Simulation summary

When ordered LiTa0.5Nb0.5O3 [R3] is calculated with HSE06 hybrid DFT, the calculated widest gap near the Fermi level is 5.148 eV and the calculated gap between filled and empty levels is 5.148 eV.

When Si-site Sn (SnSi) in PtCaSi [P213] (substituted fraction x = 1/16) is calculated with HSE03, the density of states within about 0.4 eV of the Fermi level is 0.251 states/eV per atom.

We ran HSE06 hybrid DFT on As-site Sb (SbAs) in ordered InP0.75As0.25 [Pmm2] (substituted fraction x = 1/4) (remark: doubtful: it includes the strain energy of another functional's geometry) and found that its substitution energy is 0.56 eV.

When Mn-site Cr (CrMn) in Mn2LaGeSi [I4mm] (substituted fraction x = 1/10) is calculated with r2SCAN meta-GGA, the lattice constant a is 4.230 Å, the lattice constant c is 10.95 Å, the mean distance from the doped site to its 4 nearest neighbours is 2.575 Å and the change in volume per atom is 8.691 %.

We ran MACE-MPA-0+D3(BJ) (machine-learned potential) on the (001) surface of BaH4O2Br2 [C2/c] (15.2 Å film) and found that its surface energy is 0.35 J/m2.

We ran r2SCAN meta-GGA on a neutral Rh-on-Zn antisite (RhZn) (next to 4 Rh and 8 Zn) in Zn5Cu2Rh [C2/m] (32-atom supercell) and found that its mean outward shift of the defect site's first shell of neighbours is -0.003 Å and its largest shift of a host atom is 0.155 Å.

When Ga3Ag3Ca(010) surface [P21/m] (6.5 Å slab) is calculated with r2SCAN meta-GGA, the density of states within about 0.2 eV of the Fermi level is 0.360 states/eV per atom.

When a thin (010)-oriented layer of TaCr2MnO8 (thickness: approx. 10 Å, indexing: ordered cell, substitution: S for outermost O) is calculated with HSE06 hybrid DFT (remark: doubtful: the cells may differ in a second way, such as a distortion that only some of them made, so their differences needn't come from the stated change), the net magnetic moment is 0.83 μB/atom.